Simulation summary

## Cs2KRbAgAuP2 (space group P1)
TPSS results
remark: doubtful: it includes the strain energy of another functional's geometry
enthalpy of mixing ΔH_mix from the Pm end members Cs2KRbAu2P2 and Cs2KRbAg2P2: -1.865 meV/atom